crystal, system, theory, remark, highest harmonic wavenumber of H [cm-1], Bader charge of H [e]
interstitial H in amorphous In-Hf-Zn oxide (In:Hf:Zn = 3:1:2), "charge -1, with H bonded to In at 1.78 Å, Zn at 1.96 Å, In at 2.19 Å, and 2.46 Å from the nearest O", r2SCAN meta-GGA, a learned potential made the glass; this method's wavenumbers just missed their lab check, 1673, -0.45